Calculated properties

1. Sc$_{3}$Pd$_{2}$Cu (space group P4/mmm): SG4 (remark: without LO-TO splitting) highest phonon wavenumber at q = 0 (without LO–TO splitting) 262 cm^-1
2. cubic Ca2Sn (space group Fm-3m), +2% uniaxial strain along [001], other dimensions held: DD-RSH-CAM theoretical energy gap 0.95 eV; vs experimental value: unstrained Ca2Sn (Pnma): band gap = 0.9 eV (298 K)